Calculated properties

Compound, Case, Functional, Remark, "115In isotropic hyperfine interaction at the main spin-bearing atom, charge state +2 [MHz]"
"near-interface V_P at the HfO2/InP(001) interface, In-terminated", "2.0 Å into the InP from interface 2, the lower cation-terminated (001) face of InP against HfO2, at a site bonded to 4 In", HSE, one site in one model; this method missed its lab check, 601.9
single In vacancy near where Al2O3 meets the As-terminated (001) face of In0.5Ga0.5As, "8.4 Å deep in In0.5Ga0.5As at the lower interface 2, As-terminated In0.5Ga0.5As(001)/Al2O3, 4 As neighbours", HSE, one site in one model; the defect moves or rebonds away from this site; this method missed its lab check, 2013.3